First-principles data

- hexagonal cadmium monoantimonide (No. 186): PBE density 5.870 g/cm³, mean distance to the nearest neighbour 2.792 Å, lattice constant a 4.214 Å, lattice constant c 8.616 Å, shortest distance from Cd to another atom 2.792 Å [observed: CdSb (Pbca): density = 6.92 g/cm³ (300 K)]
- hexagonal Zn2SSe (No. 186), biaxially strained by +3% in the (0001) plane, cell otherwise fixed: PBE (remark: without LO-TO splitting) highest zone-center phonon frequency 302 cm⁻¹
- TiIn (P4/mmm), -0.75% uniaxial strain along [100]: WC density of states within about 0.2 eV of the Fermi level 0.792 states/eV per atom, mean Fermi velocity 3.692 10⁵ m/s
- rhombohedral GaAl3As3Bi (No. 160): HSE06 computed smallest direct gap 0.163 eV
- tetragonal Zn4GeSiO8 (No. 82): PBEsol (remark: doubtful) hole mass (harmonic mean over directions) 2.873 m_e
- BiSb5Te9, ultrathin sheet, uniaxial strain of +1% parallel to the shortest primitive vector: PBE computed band gap 0.6 eV
- cubic SnAuNa2 (No. 216): PBEsol density of states within about 0.2 eV of the Fermi level 0.349 states/eV per atom, mean Fermi velocity 7.501 10⁵ m/s
- α-argentic fluoride (No. 61), ε = -3% along [100], all other strain components zero: rVV10 density of states within about 0.4 eV of the Fermi level 0.574 states/eV per atom
- orthorhombic AlGa3As4 (No. 25), biaxially strained by +2% in the (100) plane, cell otherwise fixed: MS2 mean electron effective mass 0.06 electron masses
- orthorhombic Ga3P2As (No. 44): PBE+D3 computed band gap 1.4 eV
- PbSi5 (P3m1): PET-OMat-S (machine-learned potential) bulk modulus 66 GPa
- BaCaHfTiO6 (I-4): LDA lattice constant a 5.553 Å, lattice constant c 8.036 Å, density 6.699 g/cm³, mean distance to the nearest neighbour 2.088 Å, shortest distance from Ti to its first shell of neighbours 1.954 Å, longest distance from Ti to its first shell of neighbours 1.963 Å
- θ-aluminum(III) oxide (No. 12), [010] axis strained uniaxially by +1.6%: LDA longest distance from O to its first shell of neighbours 2.000 Å, mean transverse strain -0.360 %
- rhombohedral Ag2AuIrLu4 (No. 166), [0001] axis strained uniaxially by -2.4%: LDA density of states within about 0.2 eV of the Fermi level 0.565 states/eV per atom
- monoclinic SnSi5Ge6 (No. 8), [010] axis strained uniaxially by +0.5%: GFN1-xTB (tight binding) (remark: doubtful: the gap is so narrow that the bands may be inverted) mean electron effective mass 0.31 electron masses
- orthorhombic GaAlAsP (No. 25), (010) in-plane biaxial strain of +1.2%: PBE mean electron effective mass 0.10 electron masses
- cubic CrNaK2F6 (No. 225): r2SCAN largest spin moment on one atom 2.860 μB
- hexagonal BiAgEu (No. 194), (0001) in-plane biaxial strain of +3%: PBEsol computed band gap 0.0 eV
- Sn2Ge2SSe3, ultrathin sheet, both in-plane lattice constants changed by +0.5%: LDA (VWN) computed band gap 0.8 eV
- orthorhombic ZrHfSi2 (No. 25): PBE computed band gap 0.0 eV
- monoclinic WHfO4 (No. 7): PBE lattice constant a 5.063 Å, lattice constant b 5.069 Å, lattice constant c 5.331 Å, density 10.59 g/cm³, mean distance to the nearest neighbour 2.059 Å, β of the conventional cell 102.2 °
- α-aluminium trifluoride (No. 167), strained +0.75% in shear between [1-100] and [11-20]: PBEsol static dielectric constant 5 [observed: unstrained AlF3 (R-3c): static permittivity = 6]
- monoclinic V2NiMnO7 (No. 5): PBE (remark: not the ground state) formation energy -1.9 eV per atom
- NiAs-type BiRh (No. 194): PBE density 11.95 g/cm³, mean distance to the nearest neighbour 2.806 Å, lattice constant a 4.179 Å, lattice constant c 5.732 Å, mean distance from the Rh site to its 8 nearest neighbours 2.821 Å [observed: density = 12.5 g/cm³ (X-ray), a = 4.075, c = 5.669 Å (NiAs type)]